compound & space group & case & measured & functional & result \\
\hline
GaAl$_{7}$P$_{8}$ & P3m1 & V$_{\mathrm{P}}^{0}$ (site 2 of 8), 48-atom cell & - & r2SCAN meta-GGA & computed largest spacing between adjacent energy levels near the Fermi level 1.195 eV; computed electronic gap between occupied and empty levels 0.000 eV \\
alpha-gallium(III) oxide & R-3c & Nb$_{\mathrm{Ga}}$, 1 in 16 & undoped Ga2O3 (α, corundum, R-3c): band gap = 5.1 eV & HSE06 hybrid DFT & computed largest spacing between adjacent energy levels near the Fermi level 4.047 eV; computed electronic gap between occupied and empty levels 0.528 eV; total magnetic moment per cell 2 μ_B; maximum local spin moment 1.520 μ_B \\
magnesium telluride & Imm2 & under +0.5% of biaxial strain in the (110) plane & unstrained MgTe (phase not stated): band gap = 3.6 eV & HSE06 hybrid DFT & computed largest spacing between adjacent energy levels near the Fermi level 3.219 eV; computed electronic gap between occupied and empty levels 3.219 eV \\
cubic Hf3N4 & I-43d & - & band gap = 1.8 eV (cubic Th3P4 type, nearly direct; spectroscopy combined with theory, soft X-ray spectroscopy) & HSE06 hybrid DFT & computed largest spacing between adjacent energy levels near the Fermi level 1.953 eV; computed electronic gap between occupied and empty levels 1.953 eV \\